First-principles data

Y$_2$Fe$_3$Al$_9$ in Cmcm | DFT-r2SCAN | mean Bader basin volume (Y): 15.5 Å³ | mean Bader basin volume (Fe): 24.4 Å³ | mean Bader basin volume (Al): 13.7 Å³
CaIn12Sn6 in R-3 | DFT-r2SCAN | mean Bader basin volume (Ca): 14.5 Å³ | mean Bader basin volume (In): 27.7 Å³ | mean Bader basin volume (Sn): 31.3 Å³
Zr$_5$IrCu$_4$ in P4/mmm | DFT-r2SCAN | mean Bader basin volume (Zr): 15.1 Å³ | mean Bader basin volume (Ir): 23.7 Å³ | mean Bader basin volume (Cu): 18.8 Å³
CsY(CO3)2 in C2/c | DFT-r2SCAN | mean Bader basin volume (Cs): 32.1 Å³ | mean Bader basin volume (Y): 12.4 Å³ | mean Bader basin volume (C): 3.0 Å³ | mean Bader basin volume (O): 15.3 Å³
BaPd$_2$SnSe$_4$ in I-42m | r2SCAN+rVV10 | mean Bader basin volume (Ba): 25.7 Å³ | mean Bader basin volume (Pd): 23.2 Å³ | mean Bader basin volume (Sn): 20.7 Å³ | mean Bader basin volume (Se): 27.8 Å³
TiNbS4 in P2/m | r2SCAN+rVV10 | mean Bader basin volume (Ti): 8.8 Å³ | mean Bader basin volume (Nb): 11.9 Å³ | mean Bader basin volume (S): 24.6 Å³
SrPt$_4$In in F-43m | DFT-r2SCAN | mean Bader basin volume (Sr): 15.7 Å³ | mean Bader basin volume (Pt): 19.8 Å³ | mean Bader basin volume (In): 18.8 Å³
ordered FeRu$_2$Ga$_{0.5}$Al$_{0.5}$ in P4/mmm | DFT-r2SCAN | mean Bader basin volume (Fe): 10.0 Å³ | mean Bader basin volume (Ru): 17.3 Å³ | mean Bader basin volume (Ga): 11.0 Å³ | mean Bader basin volume (Al): 5.1 Å³
ScZr$_2$Ni$_4$Ge$_4$ in Immm | DFT-r2SCAN | mean Bader basin volume (Sc): 11.2 Å³ | mean Bader basin volume (Zr): 13.6 Å³ | mean Bader basin volume (Ni): 13.3 Å³ | mean Bader basin volume (Ge): 18.4 Å³
La3MgAlSe7 in P63 | r2SCAN+rVV10 | mean Bader basin volume (La): 21.7 Å³ | mean Bader basin volume (Mg): 5.8 Å³ | mean Bader basin volume (Al): 5.8 Å³ | mean Bader basin volume (Se): 33.3 Å³
EuCu in Pm-3m | DFT-r2SCAN | mean Bader basin volume (Eu): 21.3 Å³ | mean Bader basin volume (Cu): 25.5 Å³
C8H9NO9Zn in P-1 | r2SCAN+rVV10 | mean Bader basin volume (N): 6.7 Å³ | mean Bader basin volume (H): 3.2 Å³ | mean Bader basin volume (Zn): 8.7 Å³ | mean Bader basin volume (C): 8.9 Å³ | mean Bader basin volume (O): 15.3 Å³